First-principles data

With HSE, we obtain for rhombohedral K3ScCl6 (R-3, rhombohedral) (under uniaxial strain of +1.6% in the [0001] direction) a mean strain normal to the load axis of -0.375 %.

With rigid-ion Morse (force field), we obtain for tetragonal Li2BaTiO4 (I-42m, tetragonal) (remark: without LO-TO splitting) an ω_max(Γ) of 739 cm-1.

Calculations on B19 TiPt (Pmma) with PBEsol+DMFT yield a largest lasting magnetic moment of any d shell in the paramagnetic regime of 0.224 Bohr magnetons, a largest instantaneous d-electron local moment of 1.615 Bohr magnetons and a quasiparticle mass renormalisation of 1.206.

Calculations on tetragonal Mg4Cd3O7 (I4/mmm, tetragonal) (using the Mg4Zn3O7 cell parameters) with HSE yield a computed band gap E_g of 1.86 eV.